Stillinger-Weber (force field) predicts that Zn2SeTe [P3m1] (-2% biaxial strain in the (10-10) plane) has an elastic strain energy of 8.658 meV/atom and an average in-plane stress (tensile positive) of -2.800 GPa.